{"formula": "Pb3CdSn2Te3Se3", "sg": "Amm2, no. 38", "xc": "r²SCAN", "computed VBM–CBM gap [eV]": 0.0}